{"compound": "tetragonal SrCu₂O₂", "space_group": "I4₁/amd, no. 141", "method": "DFT (PBEsol)", "formation energy [eV/atom]": -1.40}
{"compound": "monoclinic Ag₄SiGeTe₆", "space_group": "Cm, no. 8", "method": "N12", "formation energy [eV/atom]": -0.03}
{"compound": "trigonal Zr₂TaVN₄", "space_group": "P3m1, no. 156", "method": "MS-B86bl", "formation energy [eV/atom]": -1.18}
{"compound": "tetragonal MoRh₃Al₂", "space_group": "P4/mmm, no. 123", "method": "DFT-LDA", "formation energy [eV/atom]": -0.78}